DFT results

With PBEsol on HSE06 geometries, we obtain for O on N's site in β-Si3N4 (space group P63/m) (charge -2, spin 1/2, on the N site with 3 Si at a mean 1.74 Å, about C1 symmetry, nucleus: N with 3 Si at 1.73 to 1.78 Å, 1.78 Å from the atom with the most spin) (remark: this charge is never the stable one) an isotropic ¹⁴N hfcc of 40.7 MHz, a ¹⁴N dipolar HFCC A_dip (A∥ = A_iso + 2A_dip) of 1.90 MHz, a ¹⁴N NQCC of -2.02 MHz and a local spin population from Voronoi analysis of 0.058 electrons.
With r2SCAN, we obtain for HfO2 with the monoclinic P21/c structure, Fe acceptors on 6.25% of the cation sublattice, O-site vacancies (1.56%) providing charge compensation (relaxed lattice parameters and positions (zero stress), one Hf30Fe2O63 SQS, no configurational averaging) (remark: not checked against measurements) an energy relative to the polar orthorhombic Pca2_1 phase of -65.3 meV per formula unit.